Computed values

Compound	Symmetry	Functional	Result	experiment
Li4PdF2	I4/mmm, #139	r2SCAN	density 3.75 g/cc; cohesive energy 3.61 eV/atom; electronic density of states at the Fermi level N(E_F) 0.156 per eV per atom	-
TlZnMoO4(OH)	P31, #144	r2SCAN+rVV10	density 5.29 g/cc; signed distance to the hull of all other phases (positive above) 41 meV per atom; cohesive energy 4.62 eV/atom	-
Ca(HSeO3)2·H2O	P-1, #2	r2SCAN+rVV10	density 3.28 g/cc; signed distance to the hull of all other phases (positive above) -5 meV per atom; cohesive energy 4.02 eV/atom	-
SrZnSnSe4	I222, #23	r2SCAN+rVV10	density 5.06 g/cc; cohesive energy 3.63 eV/atom	SrZnSnSe4 (orthorhombic): density 5.009 g/cm³ (X-ray density)
RbB2F7	P1, #1	r2SCAN+rVV10	density 3.00 g/cc; signed distance to the hull of all other phases (positive above) 0 meV per atom; cohesive energy 5.14 eV/atom	-
KCuP	P-6m2	PBE	density 3.19 g/cc; signed distance to the hull of all other phases (positive above) 89 meV per atom; cohesive energy 2.88 eV/atom; electronic density of states at the Fermi level N(E_F) 0.69 per eV per atom	-
BiO(IO3)	Pca21, #29	r2SCAN	density 7.34 g/cc; signed distance to the hull of all other phases (positive above) -36 meV per atom; cohesive energy 3.27 eV/atom	-
LiMgH3	R3c, #161	r2SCAN	density 1.22 g/cc; signed distance to the hull of all other phases (positive above) 9 meV per atom; cohesive energy 2.40 eV/atom	-